AgAlBr2Cl2 [P1]; r2SCAN+rVV10; nearest neighbours (Al–Cl): 2.15 Å; nearest neighbours (Al–Br): 2.31 Å; nearest neighbours (Ag–Cl): 2.59 Å
Zr$_2$Pt$_2$Zn [P4/mbm]; DFT-r2SCAN; nearest neighbours (Zr–Pt): 2.67 Å; nearest neighbours (Pt–Zn): 2.90 Å
Fr4NaCd3F12 [Im-3m]; DFT-r2SCAN; nearest neighbours (Cd–F): 2.14 Å; nearest neighbours (Na–F): 2.38 Å; nearest neighbours (Fr–F): 3.19 Å
C$_{12}$H$_6$O$_4$S$_2$ [P2$_1$/c]; r2SCAN+rVV10; nearest neighbours (C–H): 1.08 Å; nearest neighbours (C–C): 1.33 Å; nearest neighbours (C–O): 1.37 Å; nearest neighbours (C–S): 1.72 Å
MnPdP [P4/nmm]; DFT-r2SCAN; nearest neighbours (Mn–P): 2.29 Å; nearest neighbours (Pd–P): 2.33 Å
YAu$_4$In [Cmmm]; DFT-r2SCAN; nearest neighbours (Au–Au): 2.93 Å; nearest neighbours (Au–In): 2.97 Å; nearest neighbours (Y–Au): 2.97 Å
BaCaGe$_3$ [Cmcm]; DFT-r2SCAN; nearest neighbours (Ge–Ge): 2.48 Å; nearest neighbours (Ca–Ge): 3.08 Å; nearest neighbours (Ba–Ge): 3.47 Å
ZnFeO(BO$_3$) [Pmc2$_1$]; r2SCAN+U; nearest neighbours (B–O): 1.35 Å; nearest neighbours (Fe–O): 1.89 Å; nearest neighbours (Zn–O): 2.01 Å